Computed values

crystal; case; method; remark; reaction enthalpy at 298 K [eV]
Mo(C6H6)(CO)3(g) + 6 O2(g) → Mo(s) + 6 CO2(g) + 3 CO(g) + 3 H2(g); -; CCSD(T) with measured sublimation enthalpies; -; -24.72
reaction Ir(cod)Cp(g) + 1/2 chd(g) → Ir(s) + cod(g) + 1/2 C6H6(g) + CpH(g); chd: 1,3-cyclohexadiene, cod: 1,5-cyclooctadiene; ωB97M-V with measured sublimation enthalpies; this method missed its lab check; 0.00